{"compound": "HfNbCN", "space_group": "I-4m2, no. 119", "method": "HISS", "calculated energy gap [eV]": 0.0}
{"compound": "InNaSe₂", "space_group": "P-3m1, no. 164", "method": "LDA+SOC", "calculated energy gap [eV]": 0.7}